Computed values

compound, space group, theory, result
silver gold telluride (AgAuTe), "C2/m, monoclinic", r²SCAN+rVV10, C44 27.6 GPa; C55 20.9 GPa; C66 9.7 GPa; C15 -10.0 GPa; C25 -12.8 GPa; C35 -4.6 GPa
CsZnSbSe3, "P2_1/m, monoclinic", r²SCAN+rVV10, nearest-neighbour Zn–Se distance 2.46 Å; nearest-neighbour Sb–Se distance 2.62 Å; nearest-neighbour Cs–Se distance 3.61 Å
Sc2MgSi2, P4/mbm, r2SCAN, average atomic basin volume of scandium from Bader analysis 12.4 Å³; average atomic basin volume of magnesium from Bader analysis 9.6 Å³; average atomic basin volume of silicon from Bader analysis 29.4 Å³
zinc beryllium telluride (ZnBeTe2), "P3m1, trigonal", r²SCAN+rVV10, ratio of bulk to shear moduli (K/G) 1.77; speed of sound (longitudinal) 4.24 km s⁻¹; shear sound velocity 2.41 km s⁻¹; average sound velocity 2.68 km s⁻¹; T_D 272 K; minimum lattice thermal conductivity 0.59 W/m·K
Mn2Bi3, R-3c, r2SCAN, mean atoms-in-molecules (AIM) charge on Mn 0.54 e; mean atoms-in-molecules (AIM) charge on Bi -0.36 e
Ag2Al3 intermetallic, "P1, triclinic", r2SCAN, volume 16 Å³/atom
magnesium palladium arsenide (Mg3Pd2As2), "Pbcm, orthorhombic", r2SCAN, ΔH_f -0.6 eV per atom
aluminum chromium oxide (Al4Cr2O9), "P-3c1, trigonal", r²SCAN+U, CBM effective mass 14.00 m_0